Calculated properties

HgZn2Te3 (P3m1), +1.2% shear deformation between [1-100] and [11-20] by HSE06 -> mean distance to the nearest neighbour 2.688 Å, shortest distance from Te to its first shell of neighbours 2.655 Å, longest distance from Te to its first shell of neighbours 2.811 Å
InAsS4 (I-4) by PBEsol -> formation energy -0.21 eV/atom
In3Ga5P2As6 (R3m) by r2SCAN+rVV10 -> electron effective mass 0.04 m_e
CsAuS (Cmcm) by r2SCAN0 -> calculated band gap 3.67 eV
TaNbCo6 (P4/mmm) by r2SCAN -> volume 11.7 Å³/atom
SrCaZr2N4 (P4mm) by HSE06 -> volume 16.4 Å³/atom
Ti2InC MAX phase by PBEsol -> volume 14.7 Å³/atom
CdBeZn2O4 (I-42m) by HSE06 -> formation energy -1.69 eV/atom